Si incorporated on the Ga sublattice in As₂BGa (space group R3m, No. 160) (1 in 7) was studied in GGA-PBEsol (remark: doubtful), where its c lattice constant equals 18.49 angstrom. Within r2SCAN+rVV10, a substitutional N dopant in carbon (space group Fmmm, No. 69) (1 in 64) (remark: doubtful: the cells may differ in a second way, such as a distortion that only some of them made, so their differences needn't come from the stated change) is found to have a c lattice constant of 6.640 angstrom and a volume change per atom of -1.284 %. Zn substituting for Ga (site 7 of 8) in Ga8Te4Se3S (space group P3m1) (12.5% Zn) was studied in PBE+D3(BJ) (remark: doubtful), where its c lattice constant equals 31.96 angstrom and its average distance from the dopant site to its 4 nearest neighbors equals 2.537 angstrom. Within PBE+D3(BJ), Se incorporated on the Te sublattice (site 1 of 5) in BiSSb₃Te₅ (space group R3m, No. 160) (1 in 20) (remark: doubtful) is found to have a c lattice constant of 58.45 angstrom. Within GGA-PBEsol, zirconium titanate (space group C2, No. 5) is found to have a c lattice constant of 5.718 angstrom, a theoretical density of 4.378 g cm⁻³, a mean nearest-neighbour (NN) spacing of 1.932 angstrom and a mean nearest-neighbour (NN) distance of zirconium for a coordination number of 6 of 2.077 angstrom. Experiment gives ZrTiO4 (orthorhombic, Pbcn) a density of 5.15 g/cm³ (theoretical density from unit cell). Hg substituting for Li in LiGaTe2 (space group R3m) (25% Hg) was studied in GGA-PBE (remark: doubtful), where its c lattice constant equals 21.83 angstrom. P incorporated on the Te sublattice (next to 3 Bi and 3 S) in BiSSbTe₂ (space group R3m, No. 160) (under +1% of biaxial strain in the (0001) plane, 1 in 14) was studied in PBE+D3(BJ) (remark: doubtful: the k-mesh, or the interpolation on it, may be too coarse), where its c lattice constant equals 28.56 angstrom, its average distance from the dopant site to its 6 nearest neighbors equals 3.084 angstrom and its volume change per atom equals -1.067 %. O incorporated on the N sublattice in BGaNP (space group P6̄m2, No. 187) (11.1% O) was studied in PBE+D3(BJ) (remark: doubtful), where its c lattice constant equals 6.473 angstrom and its volume change per atom equals -2.849 %. C incorporated on the P sublattice in PPt₅Zn (space group P4/mmm, No. 123) (1 in 4) was studied in GGA-PBE, where its c lattice constant equals 6.993 angstrom, its average distance from the dopant site to its 8 nearest neighbors equals 2.453 angstrom and its volume change per atom equals -0.401 %. Within r2SCAN+D3(BJ), Sb incorporated on the S sublattice (site 2 of 3) in S₃SeTaW (space group P3m1, No. 156) (1 in 12) (remark: doubtful) is found to have a c lattice constant of 12.46 angstrom. Within rVV10, Sn incorporated on the Al sublattice in AlGe₂SbTe₅ (space group P3m1, No. 156) (1 in 4) (remark: doubtful) is found to have a c lattice constant of 17.17 angstrom. Within LDA, low cristobalite (silica) (remark: doubtful) is found to have a c lattice constant of 6.876 angstrom. As measured, SiO2 (P41212) has a = 4.971, c = 6.918 Å (tetragonal). N incorporated on the S sublattice (next to 1 Hg and 3 Mg) in HgMgS₂ (space group R3m, No. 160) (under +1.5% of biaxial strain in the (0001) plane ({111} on the underlying cubic axes), 25% N) was studied in GGA-PBEsol, where its c lattice constant equals 18.12 angstrom, its average distance from the dopant site to its 4 nearest neighbors equals 2.409 angstrom and its volume change per atom equals -7.423 %. C₂GaV (space group P1, No. 1) was studied in GGA-PBEsol, where its c lattice constant equals 13.08 angstrom. Within PBE+D3(BJ), Cd incorporated on the Ga sublattice (site 2 of 6) in Ga₆In₂S₃Se₅ (space group P3m1, No. 156) (16.7% Cd) (remark: doubtful) is found to have a c lattice constant of 31.84 angstrom. AuScSSe (space group P3m1) was studied in PBE+D3(BJ) (remark: doubtful), where its c lattice constant equals 6.158 angstrom. lead(II) oxide (space group Pmn2₁, No. 31) was studied in rev-vdW-DF2 (remark: doubtful), where its c lattice constant equals 3.571 angstrom. O incorporated on the N sublattice (next to 6 Hf) in Hf₃N₅Zr₂ (space group R3̄m, No. 166) (20% O) was studied in GGA-PBE (remark: doubtful), where its c lattice constant equals 39.47 angstrom. Cs₂INO₈ (space group I4̄m2, No. 119) was studied in GGA-PBE (remark: doubtful), where its c lattice constant equals 15.16 angstrom. Within GGA-PBEsol, Sn incorporated on the In sublattice in indium antimonide (space group I4̄m2, No. 119) (under +1% of biaxial strain in the (001) plane, 25% Sn) (remark: doubtful) is found to have a c lattice constant of 6.608 angstrom. Within PBE+D3(BJ), Br substituting for Se in InGaSeTe (space group R3m) (25% Br) (remark: doubtful) is found to have a c lattice constant of 24.70 angstrom. Fe incorporated on the Ga sublattice in gallium arsenide (space group I4̄m2, No. 119) (under +3% of biaxial strain in the (001) plane, 1 in 16) was studied in GGA-PBEsol (remark: doubtful), where its c lattice constant equals 5.458 angstrom. Cl₆CsGe₂Rb (space group Pm, No. 6) was studied in GGA-PBEsol (remark: doubtful), where its c lattice constant equals 7.951 angstrom. Ga substituting for Sn (4-fold site) in SnSi2CGe2 (space group P3m1) (1 in 6) was studied in GGA-PBE (remark: doubtful), where its c lattice constant equals 19.20 angstrom and its average distance from the dopant atom to the nearest neighboring atom equals 2.017 angstrom.